DFT results

Calculations on rubidium tetrachloropalladate (Rb2PdCl4) (P4/mmm, No. 123) with DFT (PBEsol) (remark: doubtful) yield a direction-averaged hole mass mh (harmonic mean) of 4.830 m0.